DFT results

[r²SCAN+rVV10] rhombohedral Sb2Te3 (space group R-3m), Li on Sb's site: Bader charge of the Li atom (defect charge -2) = 0.89 e
[r2SCAN] Aurivillius-phase SrBi2Ta2O9 (space group Cmc21), Li on Bi's site: Bader charge of the Li atom (defect charge +3) = 0.92 e, Bader charge of the Li atom (defect charge +2) = 0.91 e, Bader charge of the Li atom (defect charge -2) = 0.92 e